We ran the Bethe-Salpeter equation for an X-ray absorption spectrum (on r2SCAN's bands) on Ca₂Cu₂OI₅ (No. 12) (element: O) and found that its cross-section at the first peak of the O K edge by the Bethe-Salpeter equation is 5.07 Mb.
When K₂WOF₆ (No. 8) is calculated with the Bethe-Salpeter equation for an X-ray absorption spectrum (on r2SCAN's bands), the cross-section at the first peak of the O K edge by the Bethe-Salpeter equation is 5.13 Mb.